Calculated properties

optB88-vdW predicts that tetragonal CsInS2 (I4/mcm) has a CBM effective mass of 0.31 m_e.
r2SCAN gives tetragonal ordered MgS0.5Se0.5 (I-42d) a lowest Γ-point phonon frequency excluding acoustic modes (imaginary reported as negative) of 97.46 1/cm, an average κL at 300 K of 14.41 W/(m·K), a phonon thermal conductivity perpendicular to the c-axis at 300 K of 14.48 W/(m·K), a κL along the c axis at 300 K of 14.26 W/(m·K) and an average κL at 300 K (isotopically pure) of 15.15 W/(m·K).
r2SCAN predicts that Cu2HfP2 (P-3m1) has an elastic stiffness constant C33 of 241.6 GPa, an elastic stiffness constant C44 of 61.99 GPa, a ν (Hill average) of 0.282, an aggregate compressional wave velocity VP of 5.436 km/s, a polycrystalline transverse sound velocity of 2.993 km/s and a Debye temperature derived from elastic moduli of 401.3 K.
WC predicts that orthorhombic In2STe2 (Imm2) has a mean atomic volume of 32.4 Å³/atom.
r2SCAN gives orthorhombic Y2ScInN4 (Pmmm) a CBM effective mass of 0.26 m_e.
HSE06 gives rhombohedral KZn2BO3Cl2 (R32) a ΔEf of -1.97 eV/atom.
WC predicts that monoclinic ZnBr3 (C2) (on the lattice of CdBr3) (remark: without LO-TO splitting) has a highest phonon wavenumber at q = 0 (without LO–TO splitting) of 224 1/cm.
r2SCAN predicts that orthorhombic In4AlN3Sb2 (Imm2) (remark: without LO-TO splitting) has a highest phonon wavenumber at q = 0 (without LO–TO splitting) of 626 1/cm.